DFT results

| Compound | Symmetry | System | Theory | Remark | Result |
|---|---|---|---|---|---|
| CaCu2Al | - | (11-20) film, about 10 Å thick, with Si for the outermost Al | HSEsol | - | electron work function 3.55 eV |
| fluorite-type PtSn2 | Fm-3m | Ru substituting for Sn, 1 in 16 | r²SCAN | - | DOS near EF (about ±0.4 eV) 0.423 states/eV per atom |
| tetragonal Sn₂Ir₂Ba | I4/mmm | - | r²SCAN | - | volume per atom 24.1 Å³ per atom |
| monoclinic MnCa₅P₄ | Cm | neutral vacant calcium site (site 5 of 5), 30-atom cell | r²SCAN | not the ground state | total magnetization of the cell 13 μB; highest spin moment of any atom 4.174 μB |
| hexagonal SnMn₃Ge₂ | P6/mmm | - | r²SCAN | - | unit-cell parameter a 5.278 Å; unit-cell edge length c 4.018 Å |
| orthorhombic Al₄Ni₃Ru | Cmmm | gold atom occupying a ruthenium lattice site, 1 in 4 | optPBE-vdW | - | DOS near EF (about ±0.4 eV) 0.473 states/eV per atom |
| orthorhombic VK₂Cl₃F | Immm | (010)-oriented surface, 9.8 Å film | LDA+U | not the ground state | E_vac − E_CBM 2.05 eV |
| hexagonal Sc₃O | P6₃/mcm | neutral vacant oxygen site, 24-atom cell | LDA | - | DOS near EF (about ±0.4 eV) 1.227 states/eV per atom |
| monoclinic Tl₅Cl₃Br₂ | C2/m | (010)-oriented surface, 8.8 Å film | vdW-DF2 | - | calculated Eg 2.84 eV |
| tetragonal RhLaAsO | P4/nmm | neutral vacant arsenic site, 32-atom cell | r²SCAN+rVV10+SOC | - | DOS near EF (about ±0.4 eV) 0.342 states/eV per atom |
| cubic NiTi₂ | Fd3̄m | - | LDA (VWN) | - | DOS near EF (about ±0.4 eV) 1.486 states/eV per atom |
| Pd5Sn | Cmme | (110) surface, 9.1 Å film | r²SCAN+SOC | - | electron work function 4.94 eV |